Relaxed structures from a DFT study of interstitial Ta in BiSbTe3 (P2/m)

They can include metastable forms and reference structures, such as a clean host or a free molecule. Learned potentials proposed many of the starting structures, and made any amorphous part.

A periodic cell (Bi10Sb10TaTe30, charge +3), relaxed in r2SCAN+rVV10:
51
Lattice="-7.5259 8.6777 0.0044 5.0161 4.3389 10.3884 2.5098 8.6777 -10.3928" pbc="T T T"
Te 2.495 8.712 -10.344
Sb 1.224 10.836 -8.32
Bi -2.479 13.08 -8.269
Te 0.064 8.644 -6.706
Te 0.104 12.987 -6.652
Te 3.694 10.838 -6.61
Te -3.841 15.164 -6.592
Te -1.142 6.532 -3.782
Te -1.233 10.789 -3.781
Te -1.292 15.03 -3.772
Te 2.447 8.661 -3.704
Te 2.421 12.941 -3.705
Te -5.164 13.064 -3.646
Bi -2.481 8.626 -2.059
Bi -2.539 12.896 -2.071
Bi -2.462 17.237 -2.059
Sb 1.294 10.787 -2.005
Bi 5.024 13.092 -2.038
Sb 1.172 15.007 -2.038
Sb 1.278 6.566 -1.932
Sb -6.362 10.967 -1.902
Te 0.063 13.111 -0.123
Te 3.778 15.163 -0.056
Te -0.034 4.313 -0.039
Te -3.778 6.491 0.044
Te 3.773 10.82 -0.041
Te -3.748 15.201 0.004
Te 0.005 17.293 0.041
Te -0.078 8.704 0.07
Te -3.798 10.79 0.055
Bi 2.549 8.593 1.933
Sb -1.265 11.077 1.917
Bi 2.556 13.127 1.901
Sb -1.081 15.35 1.948
Bi 2.394 4.258 1.981
Sb 6.275 10.87 1.978
Sb -1.173 6.564 2.061
Bi -5.073 8.675 2.051
Te 5.127 8.654 3.64
Te -2.454 13.08 3.736
Te 1.228 6.48 3.762
Te 1.389 10.888 3.839
Te 1.233 15.179 3.776
Te -2.507 8.435 3.908
Ta -1.199 10.795 4.727
Te 3.782 6.576 6.629
Te -3.58 10.827 6.601
Te -0.184 8.898 6.665
Te -0.191 12.899 6.689
Bi 2.49 8.78 8.228
Sb -1.26 10.924 8.607

A periodic cell (Bi10Sb10TaTe30, charge +3, atomic moments summing to 1.3 μB), relaxed in r2SCAN+rVV10 with forces of up to 0.11 eV/Å left:
51
Lattice="-7.5259 8.6777 0.0044 5.0161 4.3389 10.3884 2.5098 8.6777 -10.3928" pbc="T T T"
Sb 1.236 10.829 -8.362
Bi -2.482 13.077 -8.306
Te 0.099 8.66 -6.694
Te 0.12 12.99 -6.673
Te 3.714 10.841 -6.618
Te -3.813 15.178 -6.618
Te -1.133 6.528 -3.787
Te -1.212 10.811 -3.789
Te -1.245 15.068 -3.786
Te 2.477 8.693 -3.715
Te 2.439 12.992 -3.706
Te -5.125 13.071 -3.668
Bi -2.47 8.619 -2.101
Bi -2.512 12.922 -2.06
Sb 1.175 15.054 -2.051
Sb 1.327 6.55 -1.986
Sb 1.301 10.799 -2.013
Bi 5.029 13.09 -2.03
Bi -2.454 17.252 -2.042
Sb -6.364 10.937 -1.95
Te 0.02 4.313 -0.053
Te 0.066 13.088 -0.068
Te 3.802 15.163 -0.054
Te 0.009 0.048 0.028
Te -3.743 6.513 0.029
Te 3.787 10.832 -0.038
Te -3.73 15.195 -0.014
Te 0.008 17.305 0.048
Te -0.046 8.712 0.063
Te -3.706 10.821 0.075
Sb -1.191 10.965 1.797
Bi 2.467 4.268 2.021
Sb -1.169 6.476 2.034
Bi 2.54 8.602 1.975
Bi -5.086 8.693 2.036
Sb 6.267 10.856 1.974
Bi 2.56 13.123 1.983
Sb -1.103 15.31 1.969
Te 5.133 8.675 3.651
Te 1.233 6.477 3.765
Te -2.481 8.472 3.822
Te 1.393 10.861 3.8
Te -2.446 13.099 3.755
Te 1.246 15.205 3.788
Ta -1.241 10.759 4.744
Te 3.825 6.579 6.636
Te -3.563 10.821 6.615
Te -0.134 8.873 6.689
Te -0.174 12.875 6.703
Bi 2.55 8.773 8.303
Sb -1.25 10.881 8.612

A periodic cell (Bi10Sb10TaTe30, charge +1, atomic moments summing to 1.3 μB), relaxed in r2SCAN+rVV10 with forces of up to 0.12 eV/Å left:
51
Lattice="-7.5259 8.6777 0.0044 5.0161 4.3389 10.3884 2.5098 8.6777 -10.3928" pbc="T T T"
Te 2.504 8.694 -10.367
Sb 1.228 10.805 -8.406
Bi -2.5 13.049 -8.308
Te 0.086 8.646 -6.732
Te 0.098 12.963 -6.697
Te 3.684 10.835 -6.634
Te -3.833 15.143 -6.611
Te -1.242 10.811 -3.77
Te -1.297 15.023 -3.782
Te -1.114 6.556 -3.743
Te 2.447 8.668 -3.698
Te 2.435 12.944 -3.717
Te -5.156 13.089 -3.635
Bi -2.513 8.631 -2.068
Sb 1.195 14.99 -2.054
Bi -2.454 17.229 -2.06
Sb 1.276 10.797 -2.003
Bi -2.548 12.925 -2.026
Bi 5.061 13.081 -2.025
Sb 1.263 6.59 -1.92
Sb -6.342 10.978 -1.889
Te -0.033 4.316 -0.059
Te 0.079 13.128 -0.13
Te 3.773 15.165 -0.099
Te -3.788 6.5 0.034
Te 3.768 10.824 -0.047
Te -3.73 15.198 0.006
Te 0.008 17.296 0.018
Te -0.089 8.746 0.079
Te -3.771 10.808 0.109
Sb 6.287 10.848 1.945
Bi 2.424 4.289 2.017
Bi 2.5 8.648 1.972
Sb -1.239 11.122 1.979
Bi 2.528 13.077 1.96
Sb -1.145 15.314 1.962
Sb -1.219 6.543 2.058
Bi -5.01 8.673 2.092
Te 5.111 8.661 3.643
Te 1.196 6.508 3.766
Te -2.516 13.147 3.762
Te 1.217 15.17 3.783
Te -2.518 8.404 3.934
Te 1.483 10.877 3.856
Ta -1.209 10.763 4.719
Te 3.807 6.582 6.643
Te -0.151 8.882 6.621
Te -3.619 10.812 6.578
Te -0.193 12.899 6.677
Bi 2.508 8.757 8.274
Sb -1.276 10.864 8.537

A periodic cell (Bi10Sb10TaTe30, charge -1), relaxed in r2SCAN+rVV10:
51
Lattice="-7.5259 8.6777 0.0044 5.0161 4.3389 10.3884 2.5098 8.6777 -10.3928" pbc="T T T"
Sb 1.233 10.772 -8.494
Bi -2.512 13.004 -8.33
Te 0.108 8.632 -6.766
Te 0.112 12.948 -6.758
Te 3.658 10.817 -6.651
Te -3.824 15.127 -6.634
Te -1.264 10.822 -3.76
Te -1.319 15.014 -3.823
Te -1.088 6.602 -3.662
Te 2.43 8.657 -3.684
Te 2.446 12.911 -3.742
Te -5.206 13.162 -3.555
Bi -2.583 8.654 -2.071
Sb 1.24 14.97 -2.119
Bi -2.437 17.214 -2.079
Sb 1.266 10.809 -2.006
Bi -2.548 12.955 -2
Bi 5.135 13.051 -2.048
Sb 1.226 6.651 -1.839
Sb -6.294 11.021 -1.826
Te 0.101 13.155 -0.169
Te 3.77 10.814 -0.064
Te 3.758 15.154 -0.147
Te -0.063 4.342 -0.033
Te -3.814 6.5 0.025
Te -3.693 15.191 0.046
Te 0.003 17.261 0.01
Te -0.138 8.845 0.143
Te -3.791 10.861 0.158
Sb 6.302 10.818 1.89
Sb -1.248 6.514 1.995
Bi 2.478 8.659 1.983
Sb -1.235 11.185 1.979
Bi 2.538 13.024 1.996
Sb -1.207 15.243 2.008
Bi 2.428 4.325 2.088
Bi -4.959 8.679 2.128
Te 5.112 8.664 3.635
Te 1.139 6.555 3.779
Te 1.225 15.139 3.808
Te 1.605 10.845 3.938
Te -2.591 13.192 3.906
Te -2.494 8.469 3.994
Ta -1.129 10.763 4.619
Te -0.123 8.888 6.516
Te -3.624 10.769 6.518
Te -0.252 12.845 6.614
Te 3.848 6.594 6.665
Bi 2.51 8.716 8.299
Sb -1.292 10.797 8.464
Te -2.503 13.006 10.385

A periodic cell (Bi10Sb10TaTe30, charge +5), relaxed in r2SCAN+rVV10:
51
Lattice="-7.5259 8.6777 0.0044 5.0161 4.3389 10.3884 2.5098 8.6777 -10.3928" pbc="T T T"
Sb 1.192 10.812 -8.34
Bi -2.475 13.127 -8.253
Te 0.053 8.649 -6.669
Te 0.153 13.007 -6.675
Te 3.672 10.822 -6.583
Te -3.82 15.232 -6.599
Te -1.143 6.514 -3.791
Te -1.18 10.82 -3.8
Te -1.245 15.154 -3.827
Te 2.493 8.694 -3.701
Te -5.104 13.043 -3.727
Te 2.42 13.04 -3.708
Sb 1.338 6.505 -2.062
Sb -6.335 10.812 -2.124
Bi -2.502 12.914 -2.101
Sb 1.127 15.123 -2.113
Bi -2.39 8.646 -2.044
Sb 1.311 10.83 -2.035
Bi 4.95 13.146 -1.975
Bi -2.497 17.227 -1.954
Te 0.048 13.089 -0.074
Te -0.009 0.071 0.028
Te 0.034 4.298 0.009
Te -3.692 6.533 0.042
Te 0.027 8.659 -0.01
Te -3.743 10.843 -0.034
Te 3.783 10.854 -0.009
Te -3.727 15.186 0.017
Te 3.762 15.18 -0.005
Te 0.014 17.309 0.09
Sb -1.152 10.868 1.578
Sb -1.057 6.326 1.926
Bi 2.582 8.569 1.983
Bi -5.175 8.724 2.027
Sb 6.232 10.879 1.989
Bi 2.534 13.14 1.991
Sb -1.059 15.358 1.983
Bi 2.49 4.2 2.09
Te -2.418 8.587 3.68
Te 5.144 8.693 3.671
Te 1.171 10.842 3.739
Te 1.271 6.441 3.752
Te -2.393 12.981 3.766
Te 1.28 15.243 3.809
Ta -1.417 10.715 4.89
Te 3.795 6.557 6.609
Te -3.545 10.838 6.728
Te -0.111 12.879 6.734
Te -0.139 8.903 6.751
Bi 2.603 8.788 8.367
Sb -1.201 10.921 8.701

A periodic cell (Bi10Sb10TaTe30, atomic moments summing to 0.7 μB), relaxed in r2SCAN+rVV10 with forces of up to 0.14 eV/Å left:
51
Lattice="-7.5259 8.6777 0.0044 5.0161 4.3389 10.3884 2.5098 8.6777 -10.3928" pbc="T T T"
Te 2.507 8.689 -10.378
Sb 1.22 10.79 -8.443
Bi -2.515 13.022 -8.318
Te 0.103 8.639 -6.739
Te 0.099 12.958 -6.727
Te 3.674 10.828 -6.645
Te -3.825 15.136 -6.617
Te -1.25 10.827 -3.765
Te -1.307 15.022 -3.793
Te -1.094 6.572 -3.718
Te 2.441 8.672 -3.694
Te 2.436 12.941 -3.727
Te -5.172 13.112 -3.605
Bi -2.529 8.63 -2.072
Sb 1.21 14.982 -2.073
Bi -2.452 17.227 -2.065
Sb 1.276 10.804 -2.004
Bi -2.549 12.939 -2.008
Bi 5.086 13.076 -2.038
Sb 1.24 6.616 -1.886
Sb -6.304 10.989 -1.855
Te -0.059 4.33 -0.067
Te 3.771 10.826 -0.05
Te 0.093 13.143 -0.138
Te 3.769 15.171 -0.123
Te -3.783 6.488 0.024
Te -3.714 15.197 0.021
Te 0.005 17.292 0.011
Te -0.109 8.784 0.098
Te -3.783 10.826 0.113
Sb 6.301 10.839 1.931
Bi 2.395 4.292 2.018
Sb -1.242 6.537 2.018
Bi 2.493 8.652 1.973
Sb -1.23 11.186 1.999
Bi 2.53 13.041 1.998
Sb -1.177 15.287 1.996
Bi -4.969 8.673 2.108
Te 5.106 8.668 3.648
Te 1.165 6.52 3.752
Te -2.581 13.156 3.791
Te 1.217 15.149 3.805
Te 1.557 10.833 3.914
Te -2.496 8.404 3.985
Ta -1.18 10.776 4.665
Te 3.83 6.574 6.64
Te -0.166 8.907 6.58
Te -3.606 10.809 6.566
Te -0.197 12.878 6.658
Bi 2.5 8.712 8.253
Sb -1.272 10.848 8.528

A periodic cell (Bi10Sb10TaTe30, charge +2, atomic moments summing to 0.7 μB), relaxed in r2SCAN+rVV10 with forces of up to 0.13 eV/Å left:
51
Lattice="-7.5259 8.6777 0.0044 5.0161 4.3389 10.3884 2.5098 8.6777 -10.3928" pbc="T T T"
Te 2.512 8.703 -10.347
Sb 1.222 10.82 -8.354
Bi -2.495 13.061 -8.291
Te 0.072 8.642 -6.71
Te 0.1 12.979 -6.672
Te 3.696 10.834 -6.614
Te -3.838 15.155 -6.607
Te -1.142 6.545 -3.774
Te -1.235 10.807 -3.774
Te -1.283 15.029 -3.767
Te 2.455 8.676 -3.708
Te 2.434 12.954 -3.709
Te -5.146 13.066 -3.648
Bi -2.492 8.629 -2.072
Bi -2.463 17.231 -2.053
Sb 1.29 10.792 -2.006
Bi -2.54 12.911 -2.046
Bi 5.04 13.09 -2.03
Sb 1.192 15.014 -2.039
Sb 1.276 6.575 -1.939
Sb -6.35 10.966 -1.899
Te -0.021 4.315 -0.054
Te 0.083 13.133 -0.134
Te 3.792 15.166 -0.073
Te -3.775 6.496 0.034
Te 3.77 10.825 -0.041
Te -3.752 15.195 0
Te 0.007 17.306 0.031
Te -0.083 8.719 0.065
Te -3.764 10.798 0.088
Sb -1.228 11.111 1.948
Bi 2.405 4.27 1.996
Sb -1.216 6.548 2.042
Bi 2.52 8.611 1.965
Sb 6.277 10.855 1.963
Bi 2.528 13.112 1.954
Sb -1.119 15.327 1.953
Bi -5.04 8.677 2.065
Te 5.112 8.661 3.647
Te -2.487 13.136 3.738
Te 1.196 6.484 3.757
Te 1.398 10.872 3.81
Te 1.215 15.183 3.789
Te -2.506 8.399 3.941
Ta -1.252 10.767 4.729
Te 3.799 6.574 6.632
Te -0.155 8.9 6.644
Te -3.598 10.816 6.596
Te -0.193 12.885 6.692
Bi 2.505 8.763 8.244
Sb -1.262 10.887 8.58

A periodic cell (Bi10Sb10TaTe30, charge +2, atomic moments summing to 1.9 μB), relaxed in r2SCAN+rVV10 with forces of up to 0.12 eV/Å left:
51
Lattice="-7.5259 8.6777 0.0044 5.0161 4.3389 10.3884 2.5098 8.6777 -10.3928" pbc="T T T"
Te 2.496 8.711 -10.372
Sb 1.226 10.818 -8.398
Bi -2.501 13.066 -8.32
Te 0.087 8.664 -6.711
Te 0.099 12.975 -6.688
Te 3.684 10.847 -6.629
Te -3.826 15.166 -6.614
Te -1.134 6.534 -3.761
Te -1.236 10.817 -3.774
Te -1.281 15.062 -3.789
Te 2.452 8.69 -3.706
Te 2.421 12.991 -3.706
Te -5.151 13.087 -3.651
Bi -2.499 8.617 -2.095
Sb 1.286 6.567 -1.965
Sb 1.279 10.804 -2.005
Bi -2.54 12.931 -2.038
Bi 5.029 13.084 -2.021
Sb 1.15 15.039 -2.046
Bi -2.467 17.252 -2.042
Sb -6.387 10.952 -1.936
Te -0.009 4.316 -0.06
Te 3.762 15.171 -0.078
Te -3.767 6.513 0.029
Te 3.768 10.837 -0.037
Te 0.029 13.077 -0.048
Te -3.736 15.196 -0.009
Te -0.004 17.303 0.036
Te -0.063 8.726 0.072
Te -3.727 10.819 0.097
Sb -1.225 10.975 1.843
Bi 2.457 4.282 2.031
Bi 2.516 8.627 1.979
Sb 6.264 10.859 1.976
Bi 2.53 13.095 1.987
Sb -1.14 15.31 1.982
Sb -1.195 6.488 2.055
Bi -5.058 8.689 2.069
Te 5.113 8.678 3.661
Te -2.493 13.103 3.746
Te 1.212 6.499 3.77
Te -2.509 8.463 3.836
Te 1.453 10.858 3.832
Te 1.221 15.198 3.788
Ta -1.216 10.767 4.746
Te 3.807 6.576 6.638
Te -3.61 10.818 6.608
Te -0.155 8.846 6.676
Te -0.184 12.879 6.692
Bi 2.517 8.758 8.318
Sb -1.284 10.87 8.579

A periodic cell (Bi10Sb10TaTe30, charge +4, atomic moments summing to 0.7 μB), relaxed in r2SCAN+rVV10:
51
Lattice="-7.5259 8.6777 0.0044 5.0161 4.3389 10.3884 2.5098 8.6777 -10.3928" pbc="T T T"
Te 2.486 8.758 -10.315
Sb 1.193 10.854 -8.33
Bi -2.472 13.127 -8.277
Te 0.052 8.666 -6.678
Te 0.136 13.059 -6.658
Te 3.683 10.846 -6.583
Te -3.812 15.219 -6.593
Te -1.144 6.498 -3.819
Te -1.166 10.814 -3.814
Te -5.102 12.974 -3.756
Te -1.233 15.14 -3.818
Te 2.489 8.682 -3.731
Te 2.43 13.027 -3.699
Sb 1.344 6.494 -2.068
Bi -2.349 8.628 -2.064
Bi -2.507 12.905 -2.124
Sb 1.321 10.811 -2.028
Sb -6.377 10.91 -2.043
Bi 4.977 13.131 -1.991
Sb 1.113 15.041 -2.017
Bi -2.502 17.219 -1.993
Te 0.065 8.6 -0.101
Te 0.047 13.058 -0.103
Te 0.025 4.328 0.001
Te -3.704 6.544 0.044
Te -3.773 10.813 -0.046
Te 3.783 10.846 -0.011
Te -3.741 15.165 -0.003
Te 3.771 15.198 -0.011
Te -0.003 17.306 0.082
Sb -1.203 10.79 1.649
Bi 2.468 4.219 2.037
Sb -1.089 6.42 1.98
Bi 2.581 8.565 1.977
Sb 6.239 10.892 1.998
Bi 2.523 13.141 1.977
Sb -1.067 15.351 1.988
Bi -5.148 8.728 2.054
Te -2.338 8.753 3.6
Te -2.326 12.854 3.587
Te 5.133 8.673 3.669
Te 1.161 10.841 3.668
Te 1.274 6.448 3.767
Te 1.278 15.232 3.796
Ta -1.268 10.822 5.154
Te 3.784 6.559 6.597
Te -3.619 10.836 6.729
Te -0.143 8.855 6.803
Te -0.14 12.913 6.783
Bi 2.586 8.79 8.348
Sb -1.256 10.924 8.729

A periodic cell (Bi10Sb10TaTe30, charge +5), relaxed in r2SCAN+rVV10:
51
Lattice="-7.5259 8.6777 0.0044 5.0161 4.3389 10.3884 2.5098 8.6777 -10.3928" pbc="T T T"
Sb 1.16 10.771 -8.356
Bi -2.508 13.077 -8.293
Te 0.023 8.609 -6.689
Te 0.106 12.97 -6.689
Te 3.649 10.795 -6.609
Te -3.856 15.185 -6.628
Te -1.175 6.482 -3.804
Te -1.227 10.784 -3.818
Te -1.274 15.101 -3.844
Te 2.447 8.657 -3.724
Te -5.147 13.022 -3.729
Te 2.378 12.978 -3.725
Sb 1.31 6.471 -2.061
Bi -2.45 8.599 -2.086
Sb -6.403 10.779 -2.137
Bi -2.535 12.885 -2.113
Sb 1.103 15.068 -2.124
Sb 1.27 10.782 -2.046
Bi 4.927 13.077 -2.021
Bi -2.509 17.211 -2.015
Te 0.009 13.058 -0.083
Te -0.018 4.269 -0.012
Te -3.753 6.492 0.014
Te -0.03 8.629 0.01
Te -3.757 10.803 -0.007
Te 3.746 10.814 -0.043
Te 7.474 13.064 0.003
Te 3.744 15.131 -0.034
Te -3.759 15.165 -0.013
Te -0.026 17.275 0.059
Sb -1.221 10.807 1.556
Sb -1.127 6.289 1.912
Bi 2.545 8.533 1.954
Bi -5.208 8.681 2.006
Sb 6.207 10.835 1.968
Bi 2.509 13.093 1.959
Sb -1.107 15.301 1.97
Bi 2.443 4.195 2.062
Te 5.109 8.651 3.645
Te 1.211 6.418 3.73
Te -2.457 8.553 3.662
Te 1.228 10.81 3.779
Te -2.463 13.023 3.804
Te 1.235 15.199 3.777
Ta -1.374 10.736 4.74
Te 3.753 6.536 6.599
Te -0.195 8.89 6.708
Te -3.572 10.802 6.661
Te -0.161 12.862 6.699
Bi 2.527 8.759 8.338
Sb -1.275 10.873 8.649

A periodic cell (Bi10Sb10TaTe30, charge +3), relaxed in r2SCAN+rVV10 with forces of up to 0.13 eV/Å left:
51
Lattice="-7.5259 8.6777 0.0044 5.0161 4.3389 10.3884 2.5098 8.6777 -10.3928" pbc="T T T"
Sb 1.241 10.792 -8.455
Bi -2.444 13.121 -8.324
Te 0.068 8.683 -6.699
Te 0.139 12.97 -6.701
Te 3.648 10.801 -6.63
Te -3.784 15.214 -6.601
Te -1.17 6.539 -3.782
Te -1.162 10.839 -3.779
Te -1.233 15.153 -3.774
Te 2.476 8.731 -3.698
Te 2.41 13.018 -3.65
Te -5.138 13.057 -3.686
Bi -2.514 12.934 -2.118
Sb 1.309 6.569 -2.044
Bi -2.402 8.675 -2.002
Sb 1.292 10.826 -1.974
Bi 5.011 13.08 -1.972
Sb -6.408 10.971 -1.891
Sb 1.096 15.006 -1.925
Bi -2.495 17.263 -1.931
Te -3.768 6.526 -0.053
Te 0.015 4.375 -0.004
Te 3.76 6.532 0.041
Te 0.022 8.638 -0.011
Te -3.746 10.848 -0.004
Te 3.768 10.854 0.026
Te -0.01 13.059 -0.035
Te 3.752 15.164 -0.021
Te -0.075 17.219 0.156
Sb -1.264 10.781 1.848
Bi 2.561 8.568 1.999
Bi -5.08 8.69 2.02
Sb 6.253 10.877 2.018
Bi 2.495 13.136 2.026
Sb -1.148 15.323 2.03
Bi 2.444 4.233 2.098
Sb -1.222 6.519 2.054
Te -2.376 8.73 3.68
Te 5.121 8.706 3.715
Te -2.359 12.784 3.734
Te 1.223 6.451 3.77
Te 1.104 10.862 3.809
Te 1.287 15.292 3.767
Ta -1.048 11.158 5.659
Te 3.808 6.538 6.645
Te -0.098 8.649 6.646
Te -3.748 10.817 6.607
Te 0.053 13.392 6.564
Bi 2.565 8.772 8.332
Sb -1.285 10.617 8.441
Te -2.461 12.995 10.354

A periodic cell (Bi10Sb10TaTe30, charge +3), relaxed in r2SCAN+rVV10 with forces of up to 0.10 eV/Å left:
51
Lattice="-7.5259 8.6777 0.0044 5.0161 4.3389 10.3884 2.5098 8.6777 -10.3928" pbc="T T T"
Sb 1.229 10.795 -8.347
Bi -2.47 13.097 -8.263
Te 0.065 8.628 -6.703
Te 0.15 12.981 -6.691
Te 3.708 10.824 -6.604
Te -3.819 15.194 -6.598
Te -1.12 6.553 -3.756
Te -1.204 10.816 -3.784
Te -1.258 15.071 -3.77
Te 2.47 8.666 -3.691
Te 2.44 12.978 -3.709
Te -5.133 13.066 -3.67
Bi -2.539 12.909 -2.068
Bi -2.425 8.664 -2.025
Sb 1.302 10.809 -2.016
Sb -6.3 10.861 -2.035
Bi 5.007 13.12 -1.997
Sb 1.186 15.043 -2.038
Bi -2.463 17.231 -2.034
Sb 1.285 6.567 -1.927
Te 0.102 13.149 -0.16
Te 0.013 0.042 0.026
Te 0.011 4.305 0
Te -3.753 6.513 0.019
Te -0.033 8.704 0.043
Te 3.789 10.838 -0.032
Te -3.726 15.207 0.015
Te 3.793 15.163 -0.049
Te 0.037 17.308 0.037
Te -3.726 10.826 0.073
Sb -1.101 6.424 1.932
Bi 2.524 13.107 1.928
Sb -1.063 15.366 1.929
Bi 2.462 4.246 2.038
Bi 2.543 8.614 1.964
Bi -5.079 8.688 2.028
Sb 6.275 10.87 1.968
Sb -1.206 11.096 1.95
Te 5.144 8.673 3.643
Te -2.392 13.071 3.743
Te 1.238 6.483 3.75
Te -2.51 8.337 3.849
Te 1.297 10.889 3.802
Te 1.26 15.21 3.779
Ta -1.388 10.606 4.74
Te 3.811 6.575 6.625
Te -3.577 10.838 6.588
Te -0.123 8.922 6.666
Te -0.129 12.941 6.707
Bi 2.573 8.788 8.294
Sb -1.223 10.914 8.568

A periodic cell (Bi20Sb20TaTe60, charge -1), relaxed in r2SCAN+rVV10:
101
Lattice="10.0357 4.3389 -10.3972 -2.5098 13.0166 10.3928 12.5419 4.3389 10.384" pbc="T T T"
Te 7.58 4.312 -6.714
Te 11.199 6.481 -6.64
Te 13.869 6.515 -3.76
Te 9.98 4.343 -3.684
Te 6.319 6.501 -3.737
Te 9.943 8.674 -3.694
Bi 5.047 4.332 -1.974
Sb 16.294 6.446 -1.956
Sb 8.768 6.476 -2.01
Bi 12.547 8.681 -2.047
Sb 8.708 10.767 -1.977
Te 11.284 10.876 -0.057
Te 3.747 2.152 -0.003
Te 7.526 4.339 0.002
Te 11.299 6.519 -0.014
Te 7.557 8.709 -0.044
Te 15.066 8.686 -0.045
Te 22.555 8.701 0.008
Te 7.517 12.995 0.019
Te 3.748 6.474 0.053
Sb 13.822 10.85 1.936
Bi 2.488 4.329 2.04
Sb 6.267 6.484 2.031
Sb 13.831 6.542 1.989
Bi 17.557 8.646 1.991
Bi 10.054 8.694 2.004
Sb 21.335 10.796 1.991
Sb 6.325 10.874 1.989
Bi 10.044 13.032 2.013
Bi 17.569 13.012 2.018
Sb 6.301 15.19 1.962
Sb 13.809 15.173 1.964
Bi 10.016 17.351 2.005
Bi 10.008 4.36 2.085
Bi 2.511 8.669 2.107
Te 5.087 4.333 3.688
Te 5.134 8.659 3.683
Te 12.634 8.708 3.652
Te 16.232 10.82 3.704
Te 8.745 10.857 3.736
Te 5.118 13.019 3.683
Te 12.619 13.004 3.659
Te 20.132 12.988 3.657
Te 8.71 15.173 3.742
Te 16.229 15.157 3.718
Te 12.606 17.348 3.661
Te 1.193 6.487 3.796
Te 16.227 6.499 3.757
Te 8.72 6.552 3.751
Te 1.578 10.813 4.049
Te 7.5 4.418 6.639
Te 3.818 6.523 6.609
Te 3.806 15.207 6.639
Te 11.331 6.641 6.664
Te 7.463 8.741 6.718
Te -0.127 8.836 6.656
Te 3.99 10.879 6.67
Te 11.362 10.912 6.688
Te 14.977 13.034 6.732
Te 18.828 15.087 6.662
Te 11.37 15.197 6.657
Te 15.01 17.331 6.703
Te 14.947 8.772 6.785
Te 7.514 13.045 6.753
Bi 10.043 4.393 8.282
Sb 6.278 6.481 8.338
Bi 2.568 8.72 8.31
Bi 2.582 13.025 8.303
Bi 17.588 17.297 8.348
Sb 13.734 6.667 8.431
Bi 10.013 8.734 8.391
Bi 17.541 12.975 8.403
Bi 10.06 13.052 8.414
Sb 13.791 15.205 8.413
Bi 10.054 17.371 8.357
Sb 6.321 10.849 8.451
Sb -1.246 10.899 8.499
Sb 13.754 10.943 8.473
Sb 6.323 15.185 8.474
Te 8.786 6.476 10.333
Te 5.004 8.688 10.349
Te 12.598 17.451 10.336
Te 16.326 19.52 10.349
Te 12.549 8.657 10.374
Te 1.262 10.855 10.383
Te 4.984 13.035 10.373
Te 8.712 15.215 10.413
Te 16.319 15.203 10.383
Te 8.84 10.89 10.484
Te 12.526 13.096 10.532
Sb 11.317 10.849 12.391
Sb 3.76 15.169 12.351
Sb 11.268 15.347 12.397
Bi 7.533 13.029 12.466
Bi 15.077 17.34 12.464
Te 6.191 15.195 14.154
Te 10.009 12.801 14.348
Te 9.996 17.573 14.305
Ta 11.348 15.142 15.016
Te 8.974 15.182 16.938
Te 12.397 17.171 16.973

A periodic cell (Bi20Sb20TaTe60, charge +5), relaxed in r2SCAN+rVV10:
101
Lattice="10.0357 4.3389 -10.3972 -2.5098 13.0166 10.3928 12.5419 4.3389 10.384" pbc="T T T"
Te 10.01 4.38 -10.336
Te 7.588 4.342 -6.643
Te 11.207 6.497 -6.585
Te 13.873 6.574 -3.769
Te 9.972 4.37 -3.707
Te 6.339 6.5 -3.716
Te 9.945 8.705 -3.653
Sb 16.327 6.56 -2.083
Bi 4.997 4.309 -2.043
Sb 8.773 6.517 -1.981
Bi 12.511 8.718 -1.998
Sb 8.68 10.769 -1.914
Te 3.757 2.156 0.019
Te 7.518 4.359 0.034
Te 11.305 6.514 0.014
Te 7.533 8.71 -0.031
Te 15.054 8.692 0.045
Te 11.276 10.879 0.01
Te 11.3 15.187 0.05
Te 3.759 6.504 0.056
Te 7.525 13.02 0.059
Sb 13.897 6.696 1.899
Bi 9.901 4.341 1.991
Sb 6.265 6.466 2.048
Bi 2.493 8.543 2.017
Bi 10.049 8.689 2.011
Sb 13.802 10.896 1.992
Bi 17.563 13.05 2.049
Bi 2.516 4.271 2.051
Bi 17.581 8.73 2.058
Sb 6.257 10.817 2.075
Sb 21.329 10.814 2.077
Bi 10.011 12.994 2.115
Sb 6.285 15.178 2.07
Sb 13.793 15.184 2.074
Bi 10.017 17.34 2.101
Te 5.083 4.327 3.718
Te 1.178 6.456 3.749
Te 16.253 6.568 3.741
Te 5.059 8.663 3.711
Te 12.629 8.716 3.664
Te 16.239 10.894 3.744
Te 5.065 13.013 3.717
Te 12.613 13.015 3.731
Te 20.134 13.015 3.681
Te 16.233 15.206 3.736
Te 12.611 17.349 3.725
Te 8.706 6.503 3.757
Te 8.698 10.814 3.787
Te 8.711 15.177 3.816
Te 3.813 6.544 6.647
Te 11.337 6.545 6.627
Te 11.345 10.871 6.614
Te 11.353 15.223 6.611
Te 7.492 4.359 6.71
Te 7.469 8.709 6.692
Te 14.969 8.686 6.702
Te -0.18 8.914 6.726
Te 3.869 10.876 6.657
Te 7.457 13.04 6.68
Te 14.99 13.029 6.682
Te 3.839 15.182 6.68
Te 18.862 15.151 6.668
Te 15.024 17.379 6.701
Sb 13.773 10.852 8.308
Bi 10.031 13.041 8.303
Sb 6.259 15.203 8.331
Sb 13.801 15.209 8.328
Bi 10.044 17.421 8.291
Bi 10.062 4.455 8.402
Sb 13.727 6.446 8.362
Sb 6.262 6.603 8.36
Bi 2.585 8.719 8.372
Bi 10.017 8.73 8.378
Sb 6.286 10.882 8.422
Bi 2.508 12.953 8.386
Bi 17.55 12.98 8.378
Bi 17.575 17.256 8.434
Sb -1.277 10.823 8.733
Te 8.783 6.516 10.349
Te 5.008 8.689 10.34
Te 12.539 8.665 10.406
Te 8.79 10.87 10.381
Te 5.007 13.014 10.389
Te 12.548 13.002 10.403
Te 8.793 15.213 10.41
Te 16.29 15.204 10.383
Te 12.55 17.392 10.409
Te 16.327 19.54 10.417
Sb 11.34 15.234 11.976
Sb 11.385 10.688 12.269
Bi 7.402 13.074 12.36
Sb 3.72 15.174 12.387
Bi 15.093 17.492 12.366
Te 10.048 12.908 14.118
Te 6.161 15.188 14.129
Te 10.081 17.359 14.135
Te 13.765 15.205 14.195
Ta 11.179 15.097 15.145
Te 9.024 15.183 17.081
Te 12.418 17.246 17.109
